{"formula": "Hg5Se4Te", "sg": "R3m", "xc": "r2SCAN", "volume [Å³ per atom]": 30.7}
{"formula": "ilmenite NiTiO3", "sg": "R-3", "xc": "DSH", "remark": "not the ground state", "largest spin moment on one atom [μB]": 1.834, "measured": "ordered moment = 2.25 μB (ilmenite, for Ni)"}
{"formula": "PdAuSn2 intermetallic", "sg": "P-3m1", "xc": "rMS-RPBEl", "calculated band gap [eV]": 0.00}
{"formula": "Rh5Zn intermetallic", "sg": "P4/mmm", "xc": "mBEEF", "volume [Å³ per atom]": 13.5}
{"formula": "Cs2GeCl5I", "sg": "I4mm", "case": "-0.75% biaxial strain in the (110) plane", "xc": "HSE06", "calculated band gap [eV]": 2.15}
{"formula": "lead iron niobium oxide Pb2FeNbO6", "sg": "Fm-3m", "xc": "r2SCAN", "remark": "not the ground state; doubtful: two programs disagree under PBEsol", "volume [Å³ per atom]": 12.8}
{"formula": "InGa3P3Bi", "sg": "R3m", "xc": "PET-OMAD-S (machine-learned potential)", "remark": "without LO-TO splitting", "highest zone-center phonon frequency [cm⁻¹]": 351}
{"formula": "VRu2Zn intermetallic", "sg": "P4/mmm", "case": "at 4 GPa", "xc": "vdW-DF3-opt2", "density of states within about 0.2 eV of the Fermi level [states/eV per atom]": 0.672, "mean Fermi velocity [10⁵ m/s]": 3.550}
{"formula": "MoTa2CN2", "sg": "Ama2", "xc": "SevenNet-l3i5 (machine-learned potential)", "bulk modulus [GPa]": 293}
{"formula": "Cd4STe3", "sg": "P3m1", "xc": "MS1", "formation energy [eV per atom]": -0.47}
{"formula": "Hg3PbMg2Se3Te3", "sg": "Cm", "xc": "HSE06", "lowest optical phonon at the zone centre (negative if imaginary) [cm⁻¹]": 28.47}
{"formula": "Y10PN", "sg": "P2/m", "case": "+3% biaxial strain in the (001) plane", "xc": "HISS", "volume [Å³ per atom]": 31.2}
{"formula": "Ti2NbAl3 intermetallic", "sg": "P-6m2", "xc": "PBEsol", "bulk modulus [GPa]": 122}
{"formula": "Hf4RhIn intermetallic", "sg": "P4/mmm", "case": "-1.2% biaxial strain in the (001) plane", "xc": "r2SCAN", "lowest optical phonon at the zone centre (negative if imaginary) [cm⁻¹]": 55.62}
{"formula": "yttrium scandium boride YScB4", "sg": "Pmma", "case": "2 + 2 superlattice", "xc": "PBEsol", "bulk modulus [GPa]": 184}
{"formula": "titanium niobium silicide TiNb2Si6", "sg": "C222", "xc": "PBEsol+DMFT", "calculated band gap [eV]": 0.00}
{"formula": "potassium cadmium zirconium oxide K2CdZrO4", "sg": "I-4", "case": "on the lattice of K2CdTiO4", "xc": "PBEsol", "static dielectric constant": 7.5}
{"formula": "LaAuSn intermetallic", "sg": "P63/mmc", "xc": "r2SCAN", "volume [Å³ per atom]": 26.9}
{"formula": "scandium hafnium nitride ScHfN2", "sg": "R-3m", "xc": "GAM", "volume [Å³ per atom]": 11.7}
{"formula": "MgZn5Te6", "sg": "P3m1", "case": "-0.8% biaxial strain in the (10-10) plane", "xc": "GW (G0W0 from PBEsol)", "calculated smallest direct gap [eV]": 2.225}
{"formula": "Al2Si2O7", "sg": "C2/m", "xc": "PBEsol", "bulk modulus [GPa]": 200}
{"formula": "LaZrPd2Ge2", "sg": "P-3m1", "xc": "PBEsol", "remark": "without LO-TO splitting", "highest zone-center phonon frequency [cm⁻¹]": 221}
{"formula": "CaMn2Sn2 intermetallic", "sg": "I4/mmm", "case": "on the lattice of BaMn2Sn2", "xc": "HSE06", "density of states within about 0.2 eV of the Fermi level [states/eV per atom]": 0.199, "largest spin moment on one atom [μB]": 4.554}
{"formula": "beryllium zinc sulfide BeZn3S4", "sg": "P-43m", "case": "+1.6% uniaxial strain along [001]", "xc": "r²SCAN+D3(BJ)", "lowest optical phonon at the zone centre (negative if imaginary) [cm⁻¹]": 96.45, "mean electronic relative permittivity": 5.327, "long-wavelength refractive index (mean over directions)": 2.308, "birefringence (extraordinary less ordinary index)": 0.016}
{"formula": "AgLaPbSeTe2", "sg": "Cmcm", "xc": "DSH+SOC", "calculated smallest direct gap [eV]": 1.443}
{"formula": "PtSnS2SeTe", "sg": "P1", "xc": "r²SCAN+D3(BJ)", "mean distance from Sn to its 6 nearest neighbours [Å]": 2.680}
{"formula": "barium nickel phosphide BaNi2P2", "sg": "I4/mmm", "case": "at 3 GPa", "xc": "PBEsol", "volume [Å³ per atom]": 17.1}
{"formula": "Cd3Zn2SeS4", "sg": "Cm", "xc": "r2SCAN", "lowest optical phonon at the zone centre (negative if imaginary) [cm⁻¹]": 45.96, "mean electronic relative permittivity": 5.694, "long-wavelength refractive index (mean over directions)": 2.386}
{"formula": "Ca2IrInN", "sg": "P4/mmm", "xc": "r2SCAN", "density of states within about 0.2 eV of the Fermi level [states/eV per atom]": 0.474}
{"formula": "MgY2GeN4", "sg": "I-42m", "xc": "PET-OMat-S (machine-learned potential)", "bulk modulus [GPa]": 112}
{"formula": "cesium rubidium bismuth fluoride CsRb2BiF6", "sg": "R3", "case": "-1% biaxial strain in the (0001) plane", "xc": "r²SCAN+SOC", "volume [Å³ per atom]": 23.2}
{"formula": "Ba2TeSe2S", "sg": "P1", "xc": "r2SCAN", "remark": "doubtful: the k-mesh, or the interpolation on it, may be too coarse", "mean distance to the nearest neighbour [Å]": 2.755, "mean distance from Se to its nearest neighbour [Å]": 2.508, "mean distance from Te to its nearest neighbour [Å]": 2.750}